* Al4NAs3 (Amm2), under biaxial strain of +2% in the (010) plane: vdW-DF-cx (remark: doubtful: the average over energy may be far from the value at the Fermi level itself, and can even change the other way) mean density of states in a window of roughly ±0.2 eV centred on EF 0.120 states/eV per atom
* TaCoSi (Cmcm): mBEEF mean density of states in a window of roughly ±0.2 eV centred on EF 0.533 states/eV per atom